DFT results

## Si₂H₆ on the Co/Si-terminated CoSi(100) surface at an initial Si adatom coverage of 13.7 nm⁻², 1.17 nm² of surface per periodic cell
r2SCAN+rVV10//rev-vdW-DF2 results
remark: the same calculation in rev-vdW-DF2 missed its lab check on clean surfaces; the slab's lower magnetic state isn't used
adsorption energy (negative if bound): -0.39 eV

## CH₂CHCHCH₂-precovered Ru(0001) (2.0 CH₂CHCHCH₂ per nm²) with adsorbed CH₃CH(CH₃)OH, 1.02 nm² of surface per periodic cell
rev-vdW-DF2 results
remark: this method missed its lab check on clean surfaces
adsorption energy (negative if bound): -0.72 eV
change in adsorption energy from the clean surface (positive if weaker): 0.20 eV